PBE run on Pt3Th2Cl14 (C2/m, #12) finished: enthalpy of formation = -1.4 eV/atom
r2SCAN+rVV10 run on Mg3PoSe2 (Cmc2_1, #36) finished: enthalpy of formation = -1.2 eV/atom
r2SCAN run on NaYRuH6 (F-43m) finished: enthalpy of formation = -0.6 eV/atom
r2SCAN+U run on Ag3FeOF4 (Pc) finished: enthalpy of formation = -1.5 eV/atom
r2SCAN run on Ba2SbTe (I4_1/amd, #141), treated as non-magnetic finished: enthalpy of formation = -1.5 eV/atom
r2SCAN+U run on Rb3SrCo4O8 (P-4, #81) finished: enthalpy of formation = -1.6 eV/atom
r2SCAN+U run on TiVO4 (Pmc2_1, #26) finished: enthalpy of formation = -2.8 eV/atom
r2SCAN run on YTl2 (Imma, #74) finished: enthalpy of formation = -0.3 eV/atom
r2SCAN+D4 run on tellurium chloride pentafluoride (P2_1, #4) finished: enthalpy of formation = -1.9 eV/atom
PBE run on As (Pm-3m) finished: enthalpy of formation = 0.1 eV/atom; vs experimental value: As (yellow): formation enthalpy 14.6 kJ/mol (relative to gray arsenic)
r2SCAN run on EuPt2As2 (P4/nmm, #129) finished: enthalpy of formation = -0.9 eV/atom
PBE run on YFe2Si2 (I4/mmm, #139) finished: enthalpy of formation = -0.7 eV/atom